We ran DFT-PBE on In3ScO6 [R3] (biaxial ε∥ = -1%, (0001) plane) and found that its ε⊥ (normal to the (0001) plane) is 1.004 %.